Calculated properties

Formula  Space group  Method  Remark  Energy of mixing ΔE_mix (reference states: YbCo2 and LuCo2, both in space group Fd-3m) [meV per atom]
YbLuCo4  #119  HISS  doubtful: it includes the strain energy of another functional's geometry  28.44